Compound & Symmetry & Method & Energy of formation [eV/atom] \\
\hline
V6O7F5 & C2 & r²SCAN+U & -2.76 \\
PtAuGa & No. 44 & DFT-r2SCAN & -0.36 \\
W3Co3N & Fd-3m & DFT-r2SCAN & -0.06 \\
NaLi$_3$Ru$_2$O$_6$ & No. 12 & DFT-r2SCAN & -1.66 \\
Sc$_6$In$_2$C & No. 225 & DFT-r2SCAN & -0.61 \\
FrWF$_6$ & No. 15 & r²SCAN+U & -2.94 \\
Sc$_5$Sb$_2$As$_2$ & No. 64 & DFT-r2SCAN & -1.21 \\
Na2TiSi4O11 & I4/m & DFT-r2SCAN & -2.93 \\
CdSnP14 & Pnma & DFT-r2SCAN & -0.08 \\
La$_3$Zn$_9$Al$_2$ & No. 71 & DFT-r2SCAN & -0.37 \\
CsRbNa$_2$I$_4$ & No. 10 & r²SCAN+rVV10 & -1.57 \\
Hf4FePd & P4/mcc & DFT-r2SCAN & -0.24 \\
Cs$_2$AlU$_3$O$_{12}$ & No. 166 & DFT-r2SCAN & -2.99 \\
Ni5V2O8(OH)4 & C2/m & r²SCAN+U & -1.61 \\
Ba2YbInSe5 & Cmc21 & r²SCAN+rVV10 & -1.84 \\
Cs2AgMg2F7 & I4/mmm & DFT-r2SCAN & -3.08 \\
Hf$_3$Ti$_2$Al & No. 65 & DFT-r2SCAN & -0.13 \\
ordered W$_{0.375}$Mo$_{0.625}$ & No. 25 & DFT-r2SCAN & 0.00 \\
LaGaSe2 & Pm & r²SCAN+rVV10 & -1.61 \\
Fr$_2$LiCrCl$_6$ & No. 164 & r²SCAN+U+rVV10 & -1.97 \\
C$_{16}$H$_{28}$CuN$_2$O$_{10}$S$_4$ & No. 2 & r²SCAN+rVV10 & -0.47 \\
Ca3HfTa3N8 & R-3m & DFT-r2SCAN & -1.47 \\
Cu2VTe3 & P21/m & r²SCAN+rVV10 & -0.27 \\
Ti$_6$TaMo$_2$ & No. 12 & DFT-r2SCAN & -0.05 \\